First-principles data

## the gas-phase oxygen transfer Ir(CH2CHCH2)(CO)3 + N2O → IrO(CH2CHCH2)(CO)3 + N2
r²SCAN-D4//ωB97X-D3(BJ) results
remark: the same calculation in ωB97M-V missed its lab check on activation energies; a far lower saddle may exist
transition-state enthalpy at 298 K (relative to the separated reactants, singlet path, step 1 of 2): 174.9 kJ/mol

## the gas-phase insertion HfF4 + SiHCl → Hf(SiHClF)F3
PBE0-D3(BJ)//ωB97X-D3(BJ) results
remark: the same calculation in ωB97M-V missed its lab check on activation energies
transition-state enthalpy at 298 K (relative to the separated reactants, singlet path, step 2 of 2): -89.5 kJ/mol

## the gas-phase protolysis RhF6 + CH3CH2OH → Rh(CH3CH2O)F5 + HF
PW6B95-D3(BJ)//ωB97X-D3(BJ) results
remark: the same calculation in ωB97M-V missed its lab check on activation energies; spin-contaminated
transition-state enthalpy at 298 K (relative to the separated reactants, doublet path, step 1 of 2): -90.7 kJ/mol

## gas-phase oxidative addition Pt(CH3)2(cod) + SiH2Cl2 → Pt(SiH2Cl)(CH3)2(cod)Cl, cod: 1,5-cyclooctadiene
r²SCAN-D4//ωB97X-D3(BJ) results
remark: the same calculation in ωB97M-V missed its lab check on activation energies; part of the path wasn't followed, so the barrier may be higher
transition-state enthalpy at 298 K (relative to the separated reactants, singlet path): 91.3 kJ/mol

## the gas-phase oxidative addition Ru(CH2CHCH2)2 + SiH2Cl2 → Ru(CH2CHCH2)2(SiH2Cl)Cl
ωB97M-V//ωB97X-D3(BJ) results
remark: this method missed its lab check on activation energies
transition-state enthalpy at 298 K (relative to the separated reactants, singlet path, step 2 of 2): -50.8 kJ/mol

## vapor-phase conversion of Ni(CH2CHCH2)2 and SiH3N(CH3)2 into Ni(CH2CHCH2)(N(CH3)2) and SiH3CH2CHCH2 via exchange of ligands
ωB97M-V//ωB97X-D3(BJ) results
remark: not checked against measurements
transition-state enthalpy at 298 K (relative to the separated reactants, singlet path, step 1 of 2): 116.8 kJ/mol

## the gas-phase ligand exchange Mo(CH2CHCH2)4 + AlH3 → MoH(CH2CHCH2)3 + AlH2(CH2CHCH2)
PBE0-D3(BJ)//ωB97X-D3(BJ) results
remark: not checked against measurements; a lower saddle may exist; one step's saddle wasn't found in DFT
transition-state enthalpy at 298 K (relative to the separated reactants, singlet path, step 1 of 2): 10.2 kJ/mol

## gas-phase oxygen transfer Cu(acac) + N2O → CuO(acac) + N2, acac: acetylacetonate
ωB97M-V//ωB97X-D3(BJ) results
remark: this method missed its lab check on activation energies; a far lower saddle may exist
transition-state enthalpy at 298 K (relative to the separated reactants, triplet path, step 2 of 2): 76.7 kJ/mol

## gas-phase protolysis Ti(NH2)CpCl2 + NH3 → Ti(NH2)2CpCl + HCl
ωB97M-V//ωB97X-D3(BJ) results
remark: this method missed its lab check on activation energies
transition-state enthalpy at 298 K (relative to the separated reactants, singlet path, step 1 of 2): 51.2 kJ/mol

## gas-phase silyl-transfer reaction Ta((CH3)3CN)(N(CH3)2)3 + SiHCl3 ⟶ Ta((CH3)3CN)(N(CH3)2)2(SiCl3) + HN(CH3)2
PW6B95-D3(BJ)//ωB97X-D3(BJ) results
remark: not checked against measurements; one step's saddle wasn't found in DFT
transition-state enthalpy at 298 K (relative to the separated reactants, singlet path, step 1 of 2): 54.7 kJ/mol

## vapor-phase ligand metathesis of ReF6 with Al(CH3)2Cl giving ReClF5 and Al(CH3)2F
PW6B95-D3(BJ)//ωB97X-D3(BJ) results
remark: not checked against measurements; strong spin-orbit coupling is left out
transition-state enthalpy at 298 K (relative to the separated reactants, doublet path, step 2 of 2): -19.3 kJ/mol

## the gas-phase ligand exchange Ta(CH3)3Cl2 + Ga(CH3)3 → Ta(CH3)4Cl + Ga(CH3)2Cl
PW6B95-D3(BJ)//ωB97X-D3(BJ) results
remark: not checked against measurements; a lower saddle may exist
transition-state enthalpy at 298 K (relative to the separated reactants, singlet path, step 1 of 2): 7.4 kJ/mol

## vapor-phase ligand metathesis of ZrF4 with SiH2Cl2 giving ZrHF3 and SiHCl2F
ωB97M-V//ωB97X-D3(BJ) results
remark: not checked against measurements
transition-state enthalpy at 298 K (relative to the separated reactants, singlet path, step 2 of 2): 58.7 kJ/mol

## the gas-phase ligand exchange TiF4 + Ga(CH3)3 → Ti(CH3)F3 + Ga(CH3)2F
PBE0-D3(BJ)//ωB97X-D3(BJ) results
remark: not checked against measurements; DFT didn't confirm the whole path
transition-state enthalpy at 298 K (relative to the separated reactants, singlet path, step 1 of 2): 2.2 kJ/mol

## vapor-phase addition of BCl3 to the tantalum complex Ta((CH3)3CN)(N(CH3)2)3 to form Ta(BCl2NC(CH3)3)(N(CH3)2)3Cl
PBE0-D3(BJ)//ωB97X-D3(BJ) results
remark: not checked against measurements; a lower saddle may exist
transition-state enthalpy at 298 K (relative to the separated reactants, singlet path, step 1 of 2): -7.1 kJ/mol

## gas-phase protolysis Ru(CH3)Cp(CO)2 + HBr → RuCpBr(CO)2 + CH4
ωB97M-V//ωB97X-D3(BJ) results
remark: this method missed its lab check on activation energies
transition-state enthalpy at 298 K (relative to the separated reactants, singlet path, step 2 of 2): 44.5 kJ/mol

## gas-phase ligand exchange Rh(acac)(cod) + AlCl3 → Rh(cod)Cl + Al(acac)Cl2, acac: acetylacetonate, cod: 1,5-cyclooctadiene
ωB97M-V//ωB97X-D3(BJ) results
remark: not checked against measurements; a lower saddle may exist; a far lower saddle may exist
transition-state enthalpy at 298 K (relative to the separated reactants, singlet path, step 1 of 2): -45.0 kJ/mol

## vapor-phase ligand metathesis of WO2Cl2 with In(CH3)3 giving WO2(CH3)Cl and In(CH3)2Cl
ωB97M-V//ωB97X-D3(BJ) results
remark: not checked against measurements; DFT didn't confirm the whole path; a lower saddle may exist; part of the path wasn't followed, so the barrier may be higher
transition-state enthalpy at 298 K (relative to the separated reactants, singlet path): -12.9 kJ/mol

## gas-phase reaction Hf(CH3)2Cp2 + HOSiH2OSiH2OH → Hf(OSiH2OSiH2OH)(CH3)2Cp + CpH, path: direct proton transfer from the second OH; second reactant: a molecular model of a pair of neighbouring silanols; surface modeled: silica
PBE0-D3(BJ)//ωB97X-D3(BJ) results
remark: not checked against measurements; part of the path wasn't followed, so the barrier may be higher
transition-state enthalpy at 298 K (relative to the separated reactants, singlet path, step 2 of 2): 32.2 kJ/mol

## Ta(OH)2Br3 + H2O → Ta(OH)3Br2 + HBr (gas-phase protonolysis)
PW6B95-D3(BJ)//ωB97X-D3(BJ) results
remark: the same calculation in ωB97M-V missed its lab check on activation energies; a lower saddle may exist
transition-state enthalpy at 298 K (relative to the separated reactants, singlet path, step 1 of 2): -1.6 kJ/mol

## the gas-phase oxygen transfer IrH(PF3)3 + N2O → IrH(O)(PF3)3 + N2
ωB97M-V//ωB97X-D3(BJ) results
remark: this method missed its lab check on activation energies; strong spin-orbit coupling is left out; a far lower saddle may exist
transition-state enthalpy at 298 K (relative to the separated reactants, triplet path, step 1 of 2): 228.6 kJ/mol

## the gas-phase ligand exchange Ir(acac)(cod) + Al(CH3)2Cl → Ir(cod)Cl + Al(acac)(CH3)2, acac: acetylacetonate, cod: 1,5-cyclooctadiene
ωB97M-V//ωB97X-D3(BJ) results
remark: not checked against measurements; one step's saddle wasn't found in DFT
transition-state enthalpy at 298 K (relative to the separated reactants, singlet path, step 2 of 2): -85.3 kJ/mol

## gas-phase ligand exchange Ir(cod)Cp + AlH3 → IrH(cod) + AlH2Cp, cod: 1,5-cyclooctadiene
PW6B95-D3(BJ)//ωB97X-D3(BJ) results
remark: not checked against measurements; one step's saddle wasn't found in DFT
transition-state enthalpy at 298 K (relative to the separated reactants, singlet path, step 1 of 2): 17.3 kJ/mol

## gas-phase oxidative addition Rh(MeCp) + CH4 → RhH(MeCp)(CH3)
PW6B95-D3(BJ)//ωB97X-D3(BJ) results
remark: the same calculation in ωB97M-V missed its lab check on activation energies
transition-state enthalpy at 298 K (relative to the separated reactants, singlet path, step 2 of 2): 9.2 kJ/mol

## the gas-phase ligand exchange ZrCl4 + BBr3 → ZrBrCl3 + BBr2Cl
CCSD(T)//ωB97X-D3(BJ) results
remark: not checked against measurements; its basis overbinds saddles with such heavy atoms, so the barrier is probably too low
transition-state enthalpy at 298 K (relative to the separated reactants, singlet path, step 1 of 2): 7.0 kJ/mol

## vapor-phase ligand metathesis of MoOF4 with SiH2I2 giving MoOF3I and SiH2FI
PW6B95-D3(BJ)//ωB97X-D3(BJ) results
remark: not checked against measurements; part of the path wasn't followed, so the barrier may be higher
transition-state enthalpy at 298 K (relative to the separated reactants, singlet path): 36.5 kJ/mol

## homogeneous gas-phase conversion of NbBr5 to Nb(N(CH3)2)Br4 by ligand exchange with Al(N(CH3)2)3 releasing Al(N(CH3)2)2Br
ωB97M-V//ωB97X-D3(BJ) results
remark: not checked against measurements
transition-state enthalpy at 298 K (relative to the separated reactants, singlet path, step 2 of 2): -107.1 kJ/mol

## homogeneous gas reaction in which Mo(CH2CHCHCH2)2 oxidatively adds H2 to afford MoH2(CH2CHCHCH2)2
PW6B95-D3(BJ)//ωB97X-D3(BJ) results
remark: the same calculation in ωB97M-V missed its lab check on activation energies; a lower saddle may exist
transition-state enthalpy at 298 K (relative to the separated reactants, triplet path, step 1 of 2): -1.5 kJ/mol

## gas-phase addition reaction of WO2Cl2 with HCOOH giving WO(HCOO)(OH)Cl2
PW6B95-D3(BJ)//ωB97X-D3(BJ) results
remark: not checked against measurements; part of the path wasn't followed, so the barrier may be higher
transition-state enthalpy at 298 K (relative to the separated reactants, singlet path, step 1 of 2): -33.1 kJ/mol

## the gas-phase ligand exchange Ru(CH3)Cp(CO)2 + GeH4 → RuHCp(CO)2 + GeH3CH3
ωB97M-V//ωB97X-D3(BJ) results
remark: not checked against measurements; part of the path wasn't followed, so the barrier may be higher; a far lower saddle may exist
transition-state enthalpy at 298 K (relative to the separated reactants, singlet path, step 2 of 2): 184.6 kJ/mol

## gas-phase ligand transfer Co(acac)2 + SiCl4 -> Co(acac)Cl + SiCl3OC(CH3)(CHC(CH3)(O)), acac: acetylacetonate
ωB97M-V//ωB97X-D3(BJ) results
remark: not checked against measurements
transition-state enthalpy at 298 K (relative to the separated reactants, quartet path, step 2 of 2): -7.5 kJ/mol

## the gas-phase ligand exchange RhF6 + Zn(C2H5)2 → Rh(C2H5)F5 + Zn(C2H5)F
ωB97M-V//ωB97X-D3(BJ) results
remark: not checked against measurements
transition-state enthalpy at 298 K (relative to the separated reactants, quartet path, step 1 of 2): -391.2 kJ/mol